Crystal, Symmetry, System, Theory, Lattice parameter along the a axis [angstrom], Unit cell dimension b [angstrom], Unit-cell edge length c [angstrom], Mean dopant–neighbour distance over the 8 closest atoms [angstrom], Relative change in volume per atom [%]
orthorhombic MoPt2Si3, Pmc21, "Sn dopant on a Si site (Sn_Si) (next to 1 Mo, 5 Pt and 2 Si), 1 in 12", r2SCAN, 3.512, 9.299, 5.540, 2.722, 2.474